DFT results

According to GGA-PBEsol, a (0 1 0)-oriented Zn3Mg2S4Se surface (Cm, monoclinic) (5.9 Å film) has an electron affinity χ of 3.37 eV.
At the GGA-PBEsol level, a neutral Ta-on-Mo antisite in TaMoCN (P-3m1) (32-atom cell) shows an optical reflectivity at a wavelength of 589 nm of 55.47 %, a refractive index at 589 nm of 3.633, a k at 589 nm of 3.342, a refractive index at 193 nm of 2.138 and a k at 193 nm of 1.957.
At the SCAN level, Ba2Sn2S3O3 (Fmmm) (remark: doubtful: it includes the strain energy of another functional's geometry) shows a formation energy from the elements of -1.68 eV/atom.
According to HSE, a neutral vacancy on the Al sublattice (VAl) (site 5 of 5) in Al5In3P6Sb2 (Cm, monoclinic) (48-atom cell, from the pure elements) (remark: doubtful: it includes the strain energy of another functional's geometry) has a formation energy of 5.37 eV.
According to GGA-PBEsol, Pt substituting for Mg in MgO2 (Pa-3) (25% Pt) has a total spin magnetic moment of the cell of 1.991 μ_B and a maximum spin magnetic moment on a single atom of 0.294 μ_B.
At the r²SCAN level, a neutral Au-on-Sn antisite (AuSn) (4-fold site) in Sn12AuPd6 (R-3, rhombohedral) (38-atom cell) shows a mean outward relaxation of the nearest neighbours around the defect of 0.107 Å and a largest host-atom relaxation distance of 0.308 Å.
At the r²SCAN level, W3Te4 (R-3) shows a length of lattice vector a of 10.41 Å, a unit cell dimension c of 11.88 Å, a density of 9.485 g/cc, a mean distance to the closest neighbouring atom of 2.721 Å and a min. internuclear distance of 2.669 Å.
At the r²SCAN+D3(BJ) level, ZrHfSe2Te2 (P3m1, trigonal) shows a N(E) within ~0.4 eV of E_F of 0.192 states/eV per atom.
According to r²SCAN, BaO (F-43m, cubic) has an average volume per atom of 26.0 Å^3/atom.
At the r²SCAN level, a (10-10)-oriented Sr2NH surface (R-3m, rhombohedral) (5.4 Å film) shows a surface energy of 0.95 J/m2.
According to GGA-PBEsol, Hf3Ti4N7 (R3m) has a formation energy from the elements of -1.87 eV/atom.
At the vdW-DF3-opt1 level, GaSnTe (R-3m) shows a N(E) within ~0.2 eV of E_F of 0.146 states/eV per atom.
According to r²SCAN, a neutral vacancy on the Te sublattice (VTe) (site 2 of 9) in a sheet of InBi3Sb2Te9 (30-atom cell, from the pure elements) has a formation energy of 1.60 eV.
At the r²SCAN level, a neutral vacancy on the Ga sublattice (VGa) (site 7 of 7) in Ga7P2Sb5 (Cm, monoclinic) (42-atom cell, from the pure elements) shows a formation energy of 3.28 eV.
According to BEEF-vdW, a (11-20)-oriented BiSc2Te surface (R-3m, rhombohedral) (6.2 Å film) has an electron work function of 3.90 eV.
According to GGA-PBEsol, Zn3Pd2PtMg3 (P-62m, hexagonal) has a N(E) within ~0.4 eV of E_F of 0.337 states/eV per atom.